Compound & Method & Remark & Standard deviation over sites of the reaction energy per H of filling the vacancy from H2 gas (charge 0 when empty and +1 when filled, Fermi level at the conduction band minimum) [eV] & Standard deviation over sites of the reaction energy per H of filling the vacancy from H2 gas (charge +2 when empty and +1 when filled, Fermi level at the conduction band minimum) [eV] \\
\hline
O vacancy holding one H in amorphous In-Zn oxide (In:Zn = 1:2) & r²SCAN & a learned potential made the glass; not checked against measurements & 0.33 & 0.39 \\